First-principles data

According to r2SCAN meta-GGA, an In atom (bonded to 6 O; 3.81 Å from the defect) at interstitial H (charge -1; as a hydroxyl; nearest metals Ga at 2.4 Å, Zn at 2.6 Å, In at 2.8 Å, Zn at 3.3 Å and Zn at 3.4 Å) in low-density amorphous structure of InGaZnO4 at 4.75 grams per cubic centimetre (remark: such values missed their lab check, which had only other elements; a learned potential made the glass; metals trap two of the electrons, and in HSE06 such forms are almost never as stable as charge +1; includes a lasting rearrangement of the glass) has a quadrupole coupling constant C_Q of ¹¹⁵In of -159 MHz and an EFG tensor asymmetry of 0.79.